Simulation summary

Compound, Case, Theory, Energy in PBEsol above the mixture of its competing phases [meV per atom]
inverse perovskite barium lithium fluoride, compare: mixture, PBEsol against the same mixture, 1